Simulation summary

amorphous Si28B6P4O75 (BPSG, 3 B : 2 P : 14 Si), reaction P-O + HBr → P-Br + H-O of one molecule with one P-O bond, at one 1.56 Å bond picked for a low transition state, with the attacked P bonded to 4 O, and the leaving O to 1 B and 1 P at an angle of 110° to the bond, in the product
functional: r2SCAN+rVV10
remark: the glass is a bond-switching model; other bonds change too
distance from the attacked P to the leaving O: 2.79 Å
distance from the attacked P to the molecule's Br: 2.15 Å
distance from the molecule's Br to the transferred H: 3.30 Å
distance from the leaving O to the transferred H: 0.96 Å